Formula	Space group	Functional	Remark	Energy relative to the P4/mmm structure [meV/atom]
trigonal MgZnO₂	P3m1	SCAN	doubtful: it includes the strain energy of another functional's geometry	-0.37
Ta3Ru	Pm-3n	OFR2	doubtful: it includes the strain energy of another functional's geometry	9.15
hexagonal NiAu₃	P6₃/mmc	HSEsol	doubtful: it includes the strain energy of another functional's geometry	50.99
rhombohedral Sr₂SSe	R3̄m	hybrid DFT (HSE06)	doubtful: it includes the strain energy of another functional's geometry	-8.26